Within DFT-LDA, cubic ordered W<sub>0.5</sub>Mo<sub>0.5</sub>O<sub>3</sub> in Fm-3m (+1% uniaxial strain parallel to [111]) (remark: doubtful: the gap is so narrow that the bands may be crossed or inverted) is found to have a calculated band-gap energy of 0.12 eV.
Within DFT (r2SCAN), 2H-Ge (+2.4% strain along [11-20], no Poisson relaxation) is found to have a total energy per atom referenced to zero strain of 5.692 meV per atom and a uniaxial stress (tension positive) of 3.339 GPa.
Within PET-OMAD-S (machine-learned potential), tetragonal NbTi<sub>3</sub>Al<sub>4</sub> in P4/mmm is found to have a minimum optical phonon frequency ω<sub>min</sub> at the Γ point (imaginary modes negative) of 162.4 1/cm.
hexagonal NbMoCo<sub>6</sub> in P-6m2 was studied in SevenNet-l3i5 (machine-learned potential), where its volume per atom equals 11.8 Å^3/atom.
Within DFT (PBEsol), rhombohedral TaW<sub>2</sub>N<sub>3</sub> in R32 (biaxial ε<sub>∥</sub> = +1%, (0001) plane) is found to have an electronic DOS in a window of about ±0.2 eV centered on the Fermi energy of 0.457 states/eV per atom, a total energy per atom referenced to zero strain of 4.422 meV per atom and an avg. in-plane stress (+ = tension) of 6.929 GPa.
A free-standing 2D crystal of SnZnTe<sub>2</sub> was studied in DFT (PBE) (remark: doubtful), where its ionization potential (IP) equals 5.70 eV.
stannite Cu<sub>2</sub>FeSnS<sub>4</sub> was studied in DFT-LDA, where its net spin moment equals 0.43 μ_B/atom.
Within HSEsol, WVS3Te in #156 is found to have a calculated band-gap energy of 0.00 eV.
In3As2Sb in Imm2 (-2% uniaxial strain along [100]) was studied in DFT (PBE), where its distance from antimony to the furthest atom in its first coordination sphere equals 2.860 Å and its strain averaged over the two transverse directions equals 0.525 %.
tetragonal NaBiS<sub>2</sub> in P4/mmm was studied in DFT (PBE), where its lattice parameter along the a axis equals 4.103 Å, its c equals 5.566 Å, its density equals 5.247 g cm⁻³, its mean distance to the closest neighbouring atom equals 2.783 Å and its shortest Bi nearest-neighbor distance equals 2.783 Å.
tetragonal ordered Hf<sub>0.25</sub>Ti<sub>0.75</sub>O<sub>2</sub> in I-42m was studied in DFT (r2SCAN), where its calculated min. direct gap equals 2.981 eV.
WNbO4 in Cmmm (+3% biaxial strain in the (001) plane) was studied in PET-MAD-S 1.6 (machine-learned potential), where its minimum optical phonon frequency ω<sub>min</sub> at the Γ point (imaginary modes negative) equals 156.8 1/cm.